Calculated properties

| compound | space group | case | method | remark | result |
|---|---|---|---|---|---|
| Y-doped wurtzite Zn0.67Mg0.33O with Y on 4.17% of cation sites and charge-compensating vacancies on 2.08% of cation sites | - | zero stress, one Zn29Mg16Y2O48 special quasirandom structure (SQS) | LDA | not checked against measurements | lattice constant a 3.249 Å; lattice constant c 5.042 Å |
| adsorbed Ir monomer on compressively strained Mo(110) (3%, biaxial) | - | - | transition-state theory on RPBE with r2SCAN+rVV10's prefactor | not checked against measurements | rate per path of hopping in the easiest direction (25 °C) 0.16 s⁻¹; rate per path of hopping in the easiest direction (100 °C) 66 s⁻¹; rate per path of hopping in the easiest direction (250 °C) 61000 s⁻¹; rate per path of hopping in the easiest direction (400 °C) 2.7e+06 s⁻¹ |
| TiSi2 | Cmcm, orthorhombic | single Si self-diffusion hop by the vacancy mechanism, 3.13 Å hop, Δr = (0.5, -0.19, 0) in fractional coordinates, Si 4c site (NN Si, 2.38 Å) → Si 4c site (NN Si, 2.51 Å) | r2SCAN | not checked against measurements | energy barrier 1.47 eV; energy barrier of the reverse jump 1.78 eV |
| HfZrO4 | Pc | Cu on Hf's site, polar orthorhombic phase, Hf and Zr in alternate (001) planes, charge -2, spin 1/2, about C1 symmetry, nucleus: O with 2 Zr at 1.95 to 2.05 Å and 1 Cu at 2.21 Å, 2.21 Å from the atom with the most spin | HSE06 | - | isotropic ¹⁷O hyperfine coupling a 2.19 MHz; axial ¹⁷O hyperfine coupling b (A∥ = a + 2b) -0.65 MHz; net spin on the atom (in its Voronoi cell) -0.003 electrons; net p spin on the atom (in its PAW sphere) -0.001 electrons |
| gaseous SnMe3(vinyl)⁺ | - | doublet, cation of: trimethyl(vinyl)tin | ωB97X-D3(BJ) | - | Hirshfeld charge on the Sn atom 0.66 e; least positive Hirshfeld charge on one methyl ligand 0.01 e; most positive Hirshfeld charge on one methyl ligand 0.27 e; Hirshfeld charge on the vinyl ligand 0.05 e; Hirshfeld spin population on the Sn atom 0.14; lowest Hirshfeld spin population on one methyl ligand 0.03 |
| amorphous phase of In-Ga-Zn-O with 2:1:1 cation stoichiometry | - | O atom (of a hydroxyl; neighbours In at 2.22 Å (which has 5 O), In at 2.30 Å (6 O), In at 2.45 Å (6 O); H at 0.986 Å; 0.99 Å from the defect) at interstitial H (charge +1; as a hydroxyl; nearest metals In at 2.6 Å, Ga at 2.6 Å, In at 2.6 Å, Ga at 2.6 Å and In at 2.9 Å), broadening of 1 eV, energy axis shifted so the ZnO peak matches experiment | r2SCAN with half a core hole | not checked against measurements; a learned potential made the glass; includes a lasting rearrangement of the glass | peak cross-section of the O K-edge absorption (1st of 2 peaks) 0.85 Mb; peak cross-section of the O K-edge absorption (2nd of 2 peaks) 1.45 Mb |
| amorphous SiO2 with 4.1 OH per nm² | - | reaction O-SiH2(NEt2)* → O-SiH3* + EtN=CHMe (β-hydride elimination; following O-H* + SiH2(NEt2)2 → O-SiH2(NEt2)* + HNEt2; the grafted Si is bonded to one O of the surface), 1.45 nm² cell | r2SCAN+rVV10 | one patch of a glass that a learned potential made | zero-point correction to the activation barrier -0.13 eV; zero-point correction to the reaction energy (to the separated products) -0.24 eV |
| monoclinic (P21/c) HfO2 with Al on 12.5% of the cation sites, Ti on 6.25% of the cation sites and compensating vacancies on 3.12% of the O sites | - | stress-free, one quasi-random Hf26Al4Ti2O62 cell | HSE06 | not checked against measurements | mean optical permittivity 4.18 |
| polar orthorhombic (Pca21) Hf0.5Zr0.5O2 with Te on 12.5% of the cation sites | - | stress-free, one quasi-random Hf14Zr14Te4O64 cell, single domain, axis 1 the long one and 3 along the polarization as counted from fluorite | PBEsol | not checked against measurements | piezoelectric constant e31 -1.53 C/m²; piezoelectric constant e32 -1.19 C/m²; piezoelectric constant e15 -0.38 C/m²; piezoelectric constant e24 0.62 C/m² |
| H:Si0.5Ge0.5(100)-2×1 with both atoms of every dimer singly H-terminated | - | band of the rock of CH3 bonded to N (the 3rd highest in wavenumber of 3 such; 6 modes per cell) at the reacting site after the step Si-H* + Hf(NMe2)4 → Si-Hf(NMe2)3* + HNMe2, cell area 1.2 nm² | r2SCAN+rVV10 | one random arrangement of the alloy; the product may have lower forms | harmonic wavenumber (intensity-weighted mean) 1082 cm-1; harmonic wavenumber with D in place of H 833 cm-1 |
| Ru interstitial in a-Y2Si2O7 | - | in the +4 charge state, mean over the most stable site of each cell | r2SCAN | this method missed its lab check; a learned potential made the glass | distance from Ru to its nearest atom 1.89 Å |
| Cu | Fm-3m | free-standing 2.28 nm thick (110) film, 18 atomic layers, 300 K, current along [001] | RPBE on rescaled r2SCAN geometries | not checked against measurements | ballistic conductance per width (Fermi level shifted by -0.2 eV) 27.4 G₀/nm; ballistic conductance per width (Fermi level shifted by -0.1 eV) 27.7 G₀/nm; ballistic conductance per width (Fermi level shifted by +0.1 eV) 27.6 G₀/nm; ballistic conductance per width (Fermi level shifted by +0.2 eV) 27.3 G₀/nm |
| NiSi2 | Fm-3m, cubic | anti-site disordering, degree of long-range order η = 0.89, 1 for perfect order, 0 for a random alloy | PBEsol | - | root-mean-square displacement of the atoms from their lattice sites 0.12 Å; largest principal strain against the perfect crystal at equal volume (in any cell, uncertain by up to 2 points) 0.6 % |
| hcp Ru(10-10) roughened by a two-layer-high mound of about one monolayer of its own atoms | - | slab cut with the second layer 0.78 Å beneath the top one, 92 Å² in-plane cell | PBEsol + Boltzmann transport | the same calculation in r2SCAN missed its lab check | diffuseness 1 - p of electron scattering (share of drift momentum lost, 0 if specular) 0.853; added resistivity times thickness per surface of a thick film (averaged over current directions) 5.79 μΩ cm nm; added resistivity times thickness per surface of a thick film (current along [1-210]) 7.95 μΩ cm nm; added resistivity times thickness per surface of a thick film (current along [0001]) 3.63 μΩ cm nm |
| OH-terminated a-WO3 (4.1 OH/nm²) as a model for tungsten native oxide | - | reaction [C4H9S]* + MoO2Cl2 → Cl* + [C4H9S]MoO2Cl at a full inhibitor layer of butanethiol (bound by BuSH + OH* → C4H9S* + H2O; 4.1 per nm²), less one molecule per cell,, cell footprint 1.46 nm², gas pressure set to 10 Pa | transition-state theory on ωB97M-V//r2SCAN+rVV10 | not checked against measurements; from a constrained structure, not a true saddle; one patch of a glass that a learned potential made; with estimated vibrations | Arrhenius activation energy of the reaction from the adsorbed state (400 °C) 0.94 eV; log10 of the rate constant of the reaction from the adsorbed state in s⁻¹ (400 °C) 6.2; log10 of the reaction probability per collision (400 °C) -5.5 |
| β-Si3N4(0001) (6.0 NH2/nm², 6.0 NH/nm²) | - | N atom (in C6H18N3Ti; bonded to 2 C and Ti; one of 3 alike) of the adsorbed product of the step N-H* + Ti(NMe2)4 → N-Ti(NMe2)3* + HNMe2, adsorbed at a surface density of 0.67 × 10¹⁴ per cm² | r2SCAN ΔSCF on r2SCAN+rVV10 geometries | not checked against measurements; the product may have lower forms | core-level N 1s binding-energy shift (relative to N bonded to 2 C and Ti in gaseous Ti(NMe2)4) -0.78 eV; initial-state part of the N 1s shift (relative to N bonded to 2 C and Ti in gaseous Ti(NMe2)4) 0.02 eV; final-state (screening) part of the N 1s shift (relative to N bonded to 2 C and Ti in gaseous Ti(NMe2)4) -0.80 eV |